With r2SCAN meta-GGA, we obtain for Cs2Pb2Br3Cl3 (space group R-3m, rhombohedral) (superlattice with a 1 + 1 repeat) an average volume per atom of 38.7 Å³/atom.